* amorphous SiO₂ with 4.1 OH per 100 Å² of surface, reaction O-H* + HfCl4 → O-HfCl3* + HCl at a full inhibitor layer of (3-aminopropyl)triethoxysilane (bound by APTES + H* → SiC7H18NO2* + C2H6O; 1.4 per nm²), less one molecule per cell,, lateral cell area: 1.45 nm²: r2SCAN+rVV10 (remark: one patch of a glass that a learned potential made; the slab has a lower form) atoms-in-molecules (AIM) charge of the reacting O atom at the transition state -1.51 e, atoms-in-molecules (AIM) charge of the reacting H atom at the transition state 0.46 e, atoms-in-molecules (AIM) charge of the reacting Hf atom at the transition state 2.52 e, atoms-in-molecules (AIM) charge of the reacting Cl atom at the transition state -0.47 e
* amorphous HfO₂ with 6.7 OH per 100 Å² of surface, reaction Hf(NMe2)4 → HfC8H24N4(H)* (in which the surface's O-H bond parts, with what it took from the surface in brackets; Hf(NMe2)4 = tetrakis(dimethylamido)hafnium) at a full inhibitor layer of hexamethyldisilazane (bound by SiMe3(NHSiMe3) + H* → SiC3H9* + SiC3H11N; 2.5 per nm²), less one molecule per cell,, lateral cell area: 1.19 nm²: r2SCAN+rVV10 (remark: one patch of a glass that a learned potential made) atoms-in-molecules (AIM) charge of the reacting O atom at the transition state -1.34 e, atoms-in-molecules (AIM) charge of the reacting H atom at the transition state 0.57 e, atoms-in-molecules (AIM) charge of the reacting N atom at the transition state -1.23 e
* hydroxylated α-Al2O3(0001), with 15.3 bridging OH per nm², etch step *Al + *OH + HF(g) → *Al-F + H2O(g) (HF turning OH into H2O), 1.37 nm² cell: r2SCAN+rVV10 atomic charge of the reacting O atom at the transition state from Bader analysis -1.25 e, atomic charge of the reacting F atom at the transition state from Bader analysis -0.84 e, atomic charge of the reacting H atom at the transition state from Bader analysis 0.66 e